First-principles data

| Compound | System | Method | Average N–Si bond length (2 bonds of the defect N, 64-site supercell, single k-point) [Å] |
|---|---|---|---|
| silicon | defect pair of a N interstitial defect and a substitutional Ge dopant (N_i–Ge_Si), charge state -1, C1 symmetry | HSE06 at r²SCAN's lattice | 1.643 |